Simulation summary

* WC [P-6m2], WC-type structure, in shear on (0001) along [1-100], other stresses relaxed: DFT (r2SCAN) strain normal to the plane (at 15.6% shear strain) 0.8 %, strain normal to the plane (at 17.5% shear strain) 1.0 %, strain normal to the plane (at 21% shear strain) 1.2 %
* surface decomposition of SiH3I* to SiH3* + I* on the Si termination of TaSi2(10-12): r2SCAN+rVV10//rev-vdW-DF2 (remark: not checked against measurements; the surface itself rearranges) reaction energy (each species adsorbed separately) -1.58 eV
* reaction HF + SiH2F2 → SiHF3 + H2 in aqueous solution, un-ionized molecules at 1 M in pure water, without explicit solvation: ωB97M-V/C-PCM//B3LYP-D4 (remark: checked against only a few measurements) Gibbs energy of reaction at 25 °C -122.2 kJ/mol
* a-InGaZnO (In:Ga:Zn = 1:1:2), Zn atom (bonded to 4 O; 2.85 Å from the defect) at interstitial H (charge +1; as a hydroxyl; nearest metals Ga at 2.3 Å, Zn at 2.4 Å, Ga at 2.7 Å, Zn at 2.9 Å and Ga at 3.6 Å): DFT (r2SCAN) (remark: not checked against measurements; a learned potential made the glass; without the cell's charged background, about 0.2 eV higher per unit of positive charge; with the core hole its sign may differ) initial-state Zn 1s binding-energy shift (relative to its element's mean in the defect-free film) -0.12 eV, initial-state Zn 1s binding-energy shift (relative to the same atom without the defect) -0.04 eV
* bare Ru(0001), Cl atom (bonded to 3 Ru of the surface; one of 3 alike) of the adsorbed product of the step TiCl2* → TiCl* + Cl* (earlier: TiCl4 dissociates at its bond to Cl, then the fragment gives Cl to the face), coverage 0.99 per nm²: PBEsol ΔSCF on r2SCAN+rVV10 geometries (remark: not checked against measurements; the product may have lower forms) core-level Cl 2p3/2 binding-energy shift (relative to Cl bonded to Ti in gaseous TiCl4, after adding the adsorbate-free surface's work function) -1.86 eV
* amorphous In-Ga-Zn oxide (In:Ga:Zn = 1:1:4), metal atom (of those within 4 Å) whose 1s level changes most at interstitial H (charge +1): HSE06 ΔSCF on r2SCAN geometries (remark: not checked against measurements; a learned potential made the glass; some sites include a lasting rearrangement of the glass) scatter (1σ) of the core-level Zn 2p binding-energy shift (over 8 sites where that is Zn) 0.47 eV
* amorphous InGaZnO4 quenched at 270 K/ps, O atom (bonded to 2 Ga and 1 Zn; 1.91 Å from the defect) at an O vacancy (charge +2; the missing O was bonded to 1 In, 1 Ga and 2 Zn; nearest metals In at 2.4 Å, Zn at 2.4 Å, Ga at 2.6 Å, Zn at 3.0 Å and Zn at 3.2 Å): DFT (r2SCAN) (remark: such values missed their lab check; a learned potential made the glass) quadrupole coupling C_Q of ¹⁷O 4.14 MHz, field-gradient asymmetry η 0.20
* orthorhombic TiSi2 (titanium disilicide) [Fddd], Ti–Si vacancy pair, a < b < c axis setting: DFT (PBEsol) (remark: the same calculation in r2SCAN missed its lab check on diffusion in compounds) effective formation energy (stoichiometric crystal at 300 °C) 4.73 eV
* initially bare NiSi(010), in the setting Pnma, whose b is the shortest axis, after adsorbing 10.6 I per nm², reaction 1/2 I2(g) → I(surface), 1.13 nm² cell: r2SCAN+rVV10 (remark: not checked against measurements; a rebuilt layer, which a real surface needn't reach; the starting surface has a lower form) mean reaction energy (from zero up to this coverage) -1.14 eV, mean reaction energy (from 7.1 per nm² up to this coverage) -0.26 eV
* δ′-Ti2N [I41/amd], r2SCAN structure: hybrid DFT (HSE06) mean Fermi velocity 4.63 ×10⁵ m/s
* amorphous Si3N4, surface groups: 4.3 NH2/nm² + 4.3 NH/nm², reaction N-H* + Mo(NtBu)2(NMe2)2 → N-Mo(NtBu)2(NMe2)* + HNMe2 (Mo(NtBu)2(NMe2)2 = bis(tert-butylimido)bis(dimethylamido)molybdenum), 2.33 nm² supercell, gas pressure 10 Pa: transition-state theory on r2SCAN+rVV10 (remark: this method missed its lab check on sticking probabilities; its edge-sharing tetrahedra may be unusually reactive; one patch of a glass that a learned potential made; the slab has a lower form) Arrhenius activation energy of the reaction from the adsorbed state (250 °C) 0.63 eV, log10 of the prefactor of the reaction from the adsorbed state in s⁻¹ (250 °C) 10.0, log10 of the rate constant of the reaction from the adsorbed state in s⁻¹ (250 °C) 3.9, log10 of the reverse rate constant in s⁻¹ (250 °C) 11.8, log10 of the reaction probability per collision (250 °C) -5.5
* monoclinic zirconium(IV) oxide [P21/c], complex formed by a H interstitial defect and a Cl-on-O substitution, charge +2, at a 3-fold site of O, C1 symmetry, local vibrational mode: the highest of 2, mainly a stretch of O-H: RPBE at r2SCAN's lattice harmonic wavenumber 3491 cm-1
* Ir [Fm-3m], free-standing 1.33 nm thick (111) film, 6 atomic layers, 300 K, current along [10-1]: PBEsol on rescaled r2SCAN geometries (remark: not checked against measurements) ballistic conductance per width (Fermi level shifted by -0.2 eV) 31.8 G₀/nm, ballistic conductance per width (Fermi level shifted by -0.1 eV) 31.6 G₀/nm, ballistic conductance per width (Fermi level shifted by +0.1 eV) 31.7 G₀/nm, ballistic conductance per width (Fermi level shifted by +0.2 eV) 29.7 G₀/nm
* CO adsorbed on the bare (111) facet of Pd, undissociated, 0.95 molecules/nm²: rev-vdW-DF2 (remark: the same calculation in r2SCAN+rVV10 missed its lab check) adsorption energy (negative if bound) -2.12 eV
* hydroxylated (101) surface of α-cristobalite SiO2, 4.9 OH nm⁻², all single silanols, reaction O-Hf(C5H5)(NMe2)2* + H2 → O-HfH(C5H5)(NMe2)* + HNMe2 (co-reactant's ligand exchange; following O-H* + HfCp(NMe2)3 → O-Hf(C5H5)(NMe2)2* + HNMe2; the grafted Hf is bonded to one O of the surface), 1.63 nm² supercell: HSE06-D3(BJ)//r2SCAN+rVV10 (remark: r2SCAN+rVV10 missed its lab check on barriers; a lower path may exist) activation barrier (from the adsorbed state) 1.03 eV, transition-state energy (relative to the separated reactants) 0.97 eV
* Se-substitutional Sn in freestanding ML 2H-MoSe2: r2SCAN+rVV10 (remark: such values missed their lab check) transition level above valence band (+1/0) 0.04 eV, transition level below conduction band (+1/0) 1.54 eV, transition level relative to the vacuum level (+1/0) -5.54 eV, transition level above valence band (0/-1) 1.10 eV, transition level below conduction band (0/-1) 0.47 eV, transition level relative to the vacuum level (0/-1) -4.48 eV
* amorphous oxide of In and Zn in the atomic ratio 2:1, Zn atom (bonded to 4 O; 2.68 Å from the defect) at interstitial H (charge +1; as a hydroxyl; nearest metals Zn at 2.7 Å, In at 2.7 Å, In at 2.9 Å, Zn at 3.0 Å and In at 3.2 Å): HSE06 on r2SCAN geometries (remark: such values missed their lab check; a learned potential made the glass) quadrupole coupling C_Q of ⁶⁷Zn 29.2 MHz
* a-HfO2 with an OH site density of 6.7 sites/nm², reaction C5H13O3Si* + H2 → C5H14O3Si + H* at a full inhibitor layer of trimethoxy(propyl)silane (bound by Si(nPr)(OMe)3 + H* → SiC5H13O2* + CH4O; 2.5 per nm²), surface cell area 1.19 nm²: optB88-vdW//r2SCAN+rVV10 (remark: r2SCAN+rVV10 missed its lab check on layers' densities and losses; a higher saddle may lie on the way; an approximate top, which may be no true saddle; an unconfirmed saddle; one patch of a glass that a learned potential made; the reference surface relaxed to a lower form; the saddle may be that of another motion) activation barrier (from the adsorbed state) 1.71 eV, transition-state energy (relative to the separated reactants) 1.64 eV
* pre-reaction complex of the gas-phase protolysis NbCl5 + (CH3)3CNH2 → Nb((CH3)3CNH)Cl4 + HCl, singlet spin state: ωB97M-V//ωB97X-D3(BJ) (remark: not checked against measurements) enthalpy at 298 K relative to the separated reactants -117.9 kJ/mol
* tetragonal MoSi2 (moly disilicide) [I4/mmm], unsupported 0.68-nm-thick nanosheet with (110) faces, made, 3 atomic planes, ordered array of 5.6 O adatoms per nm² on the upper surface: RPBE on rescaled r2SCAN geometries (remark: not checked against measurements) adsorption energy per O atom (against ½ O2, negative if bound, without zero-point energy) -2.82 eV
* gas-phase dissociation InMe2(NiPr2) → InMe(NiPr2) + CH3: ωB97M-V//ωB97X-D3(BJ) (remark: not checked against measurements) bond dissociation energy at 0 K 2.77 eV
* perovskite-phase SrTiO3 with Ba occupying 1 of the Sr sites in 4 formula units, (001) film at -2% biaxial strain, space group Cmm2, pseudocubic axes a ≤ b: DFT (PBEsol) (remark: not checked against measurements; for one orientation of the dopants) lattice constant a 3.839 Å, lattice constant b 3.839 Å, lattice constant c 4.015 Å, volume per formula unit 59.18 Å³, mean bond angle at the anions that join octahedra 172.4 degrees
* cubic GaP (gallium monophosphide) [F-43m], Mn_Ga at the ISF on the (111) plane, charge state -1, relative to its bulk site on the lower-energy side of the polar fault: r2SCAN (VASP) (remark: not checked against measurements; uncertain by about 0.005 eV from the potential step across the fault) site energy (0.4 Å from the fault's middle towards the cation face, in hexagonal stacking) -0.026 eV, site energy (2.8 Å from the fault's middle towards the anion face, in hexagonal stacking) -0.022 eV, site energy (3.6 Å from the fault's middle towards the cation face, in cubic stacking) 0.000 eV, site energy (5.9 Å from the fault's middle towards the anion face, in cubic stacking) 0.004 eV, site energy (9.9 Å from the fault's middle towards the cation face, in cubic stacking) -0.001 eV
* reaction ring-C6* → chain-C6* on Co/Si-terminated CoSi(100), chain-C6: a chain of bare carbon atoms, ring-C6: a ring of bare carbon atoms: optB88-vdW//rev-vdW-DF2 (remark: the same calculation in rev-vdW-DF2 missed its lab check; the surface itself rearranges; the barrier may be too low, as DFT didn't follow the whole path) activation barrier from the adsorbed reactant 0.59 eV
* Al2O3 (amorphous, 7.2 surface OH per nm²), surface O atom (bonded to 3 Al; 3.0 Å below the adsorbate-free surface's top heavy atom) beside reacted HBr (split into Br (with no bond to the surface) and H (on O)), adsorbed at a surface density of 0.90 × 10¹⁴ per cm²: r2SCAN ΔSCF on r2SCAN+rVV10 geometries (remark: its lab check passed, but had no case like this; one small patch, and a learned potential made the glass; the surface is metastable, as it has a lower form; other products may be lower) core-level O 1s binding energy (from the vacuum level of the adsorbate-free surface, calibrated to one measured line) 535.69 eV, core-level O 1s binding-energy shift (relative to the substrate's own line) -0.34 eV, initial-state part of the O 1s shift (relative to the substrate's own line) -0.56 eV, final-state (screening) part of the O 1s shift (relative to the substrate's own line) 0.22 eV
* reaction Hdmap* → dmap* + H* on Ni(111), Hdmap: 1-dimethylamino-2-propanol, dmap: 1-dimethylamino-2-propoxide: optB88-vdW//rev-vdW-DF2 (remark: not checked against measurements) reaction energy (each species adsorbed separately) -0.81 eV
* gaseous Ta(iPr)Cl4⁺, doublet, cation of: tetrachloro(isopropyl)tantalum: ωB97X-D3(BJ) Ta-C distance (center to ligand) 2.736 Å, Ta-Cl distance (center to ligand) 2.225 Å, smallest C-Ta-Cl angle 79 degrees, largest C-Ta-Cl angle 177 degrees, smallest Cl-Ta-Cl angle 98 degrees, largest Cl-Ta-Cl angle 119 degrees
* vacant O site with 2 N occupying 2 adjacent O sites, near the amorphous Al2O3/amorphous InGaZnO4 interface, 1.5 Å deep in a-InGaZnO4, measured from interface 1: HISS (remark: one site in one model; a metastable level in HSE06; the glass itself may hold the carrier; the same calculation in HSE06 missed its lab check) transition level above valence band of amorphous InGaZnO4 (+2/+1) 3.45 eV
* splitting of a free NbH2 molecule into neutral NbH and H fragments: ωB97M-V//ωB97X-D3(BJ) (remark: not checked against measurements) bond dissociation energy at 0 K 2.75 eV
* RuAl (CsCl structure) Σ3 (112)[1-10] STGB containing Ag substituted for Ru, boundary loaded with 2.29 solute atoms per nm²: DFT (r2SCAN) (remark: the solute's site lies off the boundary plane) shortest Ag-Al distance 2.66 Å, shortest Ag-Ru distance 2.97 Å, Bader charge of the Ag solute -0.99 e, expansion normal to the boundary, relative to the clean one 0.06 Å
* gaseous WF4Cl, name: chlorotetrafluorotungsten: binary-encounter-Bethe (BEB) theory on Hartree-Fock orbitals with an ωB97M-V threshold (remark: not checked against measurements; Hartree-Fock's electronic state may differ from DFT's) peak total electron-impact ionization cross section 9.73 Å², electron energy at the peak of the ionization cross section 107 eV
* gas-phase reaction Sn(OtBu)4 + H2S → Sn(OtBu)3(SH) + tBuOH: transition-state theory on ωB97M(2)//PBE0-D3(BJ) (remark: not checked against measurements; the barrier from the reactants' complex may be much higher) log10 of the rate per molecule in s⁻¹ under 100 Pa of the co-reactant (200 °C) -1.9, log10 of the rate per molecule in s⁻¹ under 100 Pa of the co-reactant (300 °C) -1.2, log10 of the rate per molecule in s⁻¹ under 100 Pa of the co-reactant (400 °C) -0.6